Formula	Symmetry	Method	Result	observed
C2H2NBr2	P-1, No. 2	r²SCAN+D4	calculated minimum vertical gap between the valence and conduction bands 2.49 eV	-
TiOsS2I2	Imm2	HSE	calculated minimum vertical gap between the valence and conduction bands 1.31 eV	-
RuP4H4	I222, No. 23	HSE	calculated minimum vertical gap between the valence and conduction bands 2.93 eV	-
ZnC2O4	P21/c, No. 14	HSE	calculated minimum vertical gap between the valence and conduction bands 5.19 eV	-
SbSe2Br7	P21/m	HSE	calculated minimum vertical gap between the valence and conduction bands 1.11 eV	-
Mg2InGaO5	P63mc, No. 186	r²SCAN	calculated minimum vertical gap between the valence and conduction bands 2.82 eV	-
ZnGeO3	Aem2	r²SCAN	calculated minimum vertical gap between the valence and conduction bands 3.28 eV	-
LiCoO2	C2/m, No. 12	HSE	calculated minimum vertical gap between the valence and conduction bands 1.85 eV	-
KCaSb	P63/mmc, No. 194	HSE	calculated minimum vertical gap between the valence and conduction bands 1.37 eV	-
Te3Cl2	P21/c, No. 14	HSE	calculated minimum vertical gap between the valence and conduction bands 1.98 eV	optical gap = 1.3 eV (powder, diffuse reflectance)
Bi2CdO2Se2	P42/nmc, No. 137	HSE	calculated minimum vertical gap between the valence and conduction bands 2.16 eV	-
BiTeBr	Pnma, No. 62	HSE	calculated minimum vertical gap between the valence and conduction bands 1.81 eV	BiTeBr (P3m1): smallest direct gap = 0.5 eV (295 K, absorption edge)
Be5BCN3	P-6m2	HSE	calculated minimum vertical gap between the valence and conduction bands 4.17 eV; mass density 2.71 g/cm³; signed distance to the hull of all other phases (positive above) 57 meV atom⁻¹	-
Hg7Ga11Ge7P25	P1	HSE	calculated minimum vertical gap between the valence and conduction bands 1.42 eV	-
NaIrS2	R-3m, No. 166	r²SCANh	calculated minimum vertical gap between the valence and conduction bands 2.16 eV; calculated SOC-corrected band gap 2.08 eV; mass density 6.57 g/cm³; signed distance to the hull of all other phases (positive above) 17 meV atom⁻¹	-
La2HfN2Se2	I4/mmm	HSE	calculated minimum vertical gap between the valence and conduction bands 1.73 eV	-
HgIn2SiTe4	I-42m, No. 121	HSE	calculated minimum vertical gap between the valence and conduction bands 0.39 eV; mass density 6.36 g/cm³; signed distance to the hull of all other phases (positive above) 177 meV atom⁻¹	-
Mg3OsH6	Amm2, No. 38	HSE	calculated minimum vertical gap between the valence and conduction bands 2.76 eV	-
Ba2LuNbO6	C2/m, No. 12	HSE	calculated minimum vertical gap between the valence and conduction bands 4.54 eV	-
MgPo	P42/mnm	HSEsol	calculated minimum vertical gap between the valence and conduction bands 1.87 eV; mass density 5.14 g/cm³; signed distance to the hull of all other phases (positive above) 34 meV atom⁻¹	MgPo (NiAs type, P63/mmc): density = 6.7 g/cm³ (calculated from lattice parameters)
MgPtO3	P6322	HSE	calculated minimum vertical gap between the valence and conduction bands 3.90 eV; mass density 7.77 g/cm³; signed distance to the hull of all other phases (positive above) 215 meV atom⁻¹	-
PtBrCl	Pmn21, No. 31	HSE	calculated minimum vertical gap between the valence and conduction bands 2.77 eV	-
SrSeO3	P21/c, No. 14	GGA-PBE	calculated minimum vertical gap between the valence and conduction bands 4.36 eV	-
K2C2O4	Pbam, No. 55	r²SCAN	calculated minimum vertical gap between the valence and conduction bands 3.15 eV	-